Simulation summary

formula; case; method; remark; upper temperature limit of the ALD window (scanned from 50 to 400 °C) [°C]
thermal ALD of Ru on Ru(0001) from RuCp2, then O2, then H2; doses: 10 Pa for 2 s then 100 Pa for 10 s then 100 Pa for 10 s, with 5 s purges; a mean-field microkinetic model on r²SCAN+rVV10//rev-vdW-DF2 (worse than guessing on published processes); "this model missed its lab check; the model has no sink for the precursor's carbon, so any that stays limits growth; no sign that the precursor is stable"; 400
IrCl(CO)3/HCHO thermal ALD process for Ir on Ir(111); doses: 10 Pa for 2 s then 100 Pa for 10 s, with 5 s purges; a mean-field microkinetic model on rev-vdW-DF2 (worse than guessing on published processes); "this model missed its lab check; the model has no sink for the precursor's carbon, so any that stays limits growth; no sign that the precursor is stable; the film may be impure"; 225
Mo(CH2CHCH2)4/O3 thermal ALD process for Mo on Mo(110); doses: 10 Pa for 2 s then 100 Pa for 10 s, with 5 s purges; a mean-field microkinetic model on optB88-vdW//rev-vdW-DF2 (worse than guessing on published processes); "this model missed its lab check; the precursor already loosens a ligand as it lands; the model has no sink for the precursor's carbon, so any that stays limits growth; no sign that the precursor is stable; saturation is unsure, as dense layers rebuild the surface"; 400
three-step thermal Rh ALD on Rh(211) (cyclopentadienylbis(ethylene)rhodium(I), then O3, then H2); doses: 10 Pa for 2 s then 100 Pa for 10 s then 100 Pa for 10 s, with 5 s purges; a mean-field microkinetic model on r²SCAN+rVV10//rev-vdW-DF2 (worse than guessing on published processes); "this model missed its lab check; every site acts as a step edge in the model; the precursor already loosens a ligand as it lands; the model has no sink for the precursor's carbon, so any that stays limits growth; no sign that the precursor is stable; saturation is unsure, as dense layers rebuild the surface; the slab's lower magnetic state isn't used"; 400